{"compound": "tetragonal NbPdAl", "space_group": "I4mm", "system": "fixed NbPdGa cell", "method": "DFT-PBEsol", "density of states N(E) averaged over approximately E_F ± 0.2 eV [states/eV per atom]": 0.344, "average Fermi velocity [10⁵ m/s]": 5.110, "polarization-averaged intraband plasma energy [eV]": 4.244, "ab-plane unscreened plasma frequency [eV]": 4.498, "c-axis Drude plasma frequency [eV]": 3.685, "bulk resistivity × MFP, directional mean [10⁻¹⁶ Ω m²]": 16.04}
{"compound": "tetragonal AgCu2Ti", "space_group": "I-4m2", "method": "LDA (VWN)", "density of states N(E) averaged over approximately E_F ± 0.2 eV [states/eV per atom]": 0.844, "average Fermi velocity [10⁵ m/s]": 2.763}
{"compound": "V2Sn", "space_group": "I4/mmm", "system": "at 9 GPa", "method": "DFT-r2SCAN", "density of states N(E) averaged over approximately E_F ± 0.2 eV [states/eV per atom]": 0.617, "average Fermi velocity [10⁵ m/s]": 3.456}
{"compound": "cubic MgZrIrCo", "space_group": "F-43m", "system": "under biaxial strain of -1.5% in the (110) plane", "method": "WC", "density of states N(E) averaged over approximately E_F ± 0.2 eV [states/eV per atom]": 0.346, "average Fermi velocity [10⁵ m/s]": 3.307}